Within r2SCAN+rVV10, from the optical spectrum, AgGaCl5 [I-4] is found to have a plasma frequency of the conduction electrons of 2.12 eV.

Within r2SCAN, from the optical spectrum, hexagonal MgRh₆P₄ [#187] is found to have a plasma frequency of the conduction electrons of 2.69 eV.

cubic Mg₂RhSi [#216] was studied in r2SCAN, from the optical spectrum, where its plasma frequency of the conduction electrons equals 5.71 eV.

Within r2SCAN, from the optical spectrum, rock salt silver monoxide (wavelength: 633, thickness: 10) is found to have a plasma frequency of the conduction electrons of 6.78 eV.

Within PBE, from the optical spectrum, Y3H4Cl2 [P-3m1] (wavelength: 633, thickness: 10) is found to have a plasma frequency of the conduction electrons of 2.00 eV.

hexagonal CaZn₂ [#191] was studied in r2SCAN, from the optical spectrum, where its plasma frequency of the conduction electrons equals 6.58 eV.

ThHf2W2Al18 [Fd-3m] was studied in r2SCAN, from the optical spectrum, where its plasma frequency of the conduction electrons equals 1.86 eV.

Within r2SCAN, from the optical spectrum, orthorhombic MgNiIn₂ [#63] is found to have a plasma frequency of the conduction electrons of 5.51 eV.

monoclinic YCCl [#12] was studied in r2SCAN+rVV10, from the optical spectrum, where its plasma frequency of the conduction electrons equals 2.62 eV.

cubic PdCuZn₂ [#225] (wavelength: 633, thickness: 10) was studied in PBE, from the optical spectrum, where its plasma frequency of the conduction electrons equals 8.80 eV.

Within r2SCAN, from the optical spectrum, AuSb8 [P-3m1] is found to have a plasma frequency of the conduction electrons of 4.07 eV.

In2TeS [R-3m] was studied in r2SCAN, from the optical spectrum, where its plasma frequency of the conduction electrons equals 5.97 eV.

Within r2SCAN, from the optical spectrum, tetragonal Mg₂HgAl [#123] is found to have a plasma frequency of the conduction electrons of 8.79 eV.

tetragonal MgNiGa₅ [#123] was studied in r2SCAN, from the optical spectrum, where its plasma frequency of the conduction electrons equals 6.99 eV.

Within r2SCAN, from the optical spectrum, Li5CuSn2 [I-42d] is found to have a plasma frequency of the conduction electrons of 5.27 eV.

Within r2SCAN, from the optical spectrum, tetragonal Zr₄TiTe₄ [#87] (wavelength: 633, thickness: 10) is found to have a plasma frequency of the conduction electrons of 2.56 eV.